Simulation summary

With HSE, we obtain for chalcopyrite CuGaSe2 (I-42d) a calculated least direct gap of 1.35 eV. As measured, it has a band gap of 1.7 eV (chalcopyrite, direct).
With r2SCAN+rVV10, we obtain for InAs2Te (P4/mmm) a magnetic moment of 0.0 μB per atom.